At the DFT-HSE06 level, PbAg2GeO4 [I222] (at 12 GPa) (remark: doubtful) shows an electron band mass of 0.65 m_e.

According to DFT-PBEsol, Ba₄Mg₃Cu [P4/mmm] (remark: without LO-TO splitting) has an ω_max(Γ) of 163 1/cm.

At the PBEsol+DMFT level, MnPt₂Ga [Fm3̄m] shows a maximum dynamically screened moment of a d shell in the paramagnetic state of 3.867 μ_B and a largest instantaneous d-electron local moment of 3.973 μ_B.

According to DFT-r2SCAN, RbBrI₆ [R3̄m] (lattice fixed to that of KBrI₆) has a harmonic mean of the directional hole effective masses of 1.778 m_e.

At the TM level, BaMgAg₂V₂O₈ [P3̄] shows an electron band mass of 0.73 m_e.

According to PET-MAD-S 1.6 (machine-learned potential), RaAgSCl [P4/nmm] has a C44 of 1.64 GPa, a VRH Poisson's ratio of 0.443, a longitudinal sound velocity v_l (polycrystalline) of 2.816 km/s, a polycrystalline transverse sound velocity of 0.902 km/s and a Debye temperature from elastic wave velocities of 101.6 K.

At the TM level, Mn₂Rh₃As [P3̄m1] (lattice fixed to that of Mn₂Rh₃Sb) shows a magnetic moment of 1.66 μ_B/atom.

According to optPBE-vdW, NbSn₄ [I4̄2m] (lattice fixed to that of VSn₄) has a density of states within about 0.4 eV of the Fermi energy of 0.632 states/eV per atom.